MgO (Fm$\bar{3}$m), germanium dopant on a magnesium site, charge +1, spin 1/2, about Oh symmetry, nucleus: Mg with 6 O at 2.07 to 2.13 Å, 3.01 Å from the atom with the most spin, mean of 12 alike
functional: HSE06 hybrid DFT
remark: this charge is never the stable one
quadrupole coupling eQVzz/h of ²⁵Mg: -1.22 MHz
field-gradient asymmetry η: 0.37
net spin on the atom (in its Voronoi cell): -0.001 electrons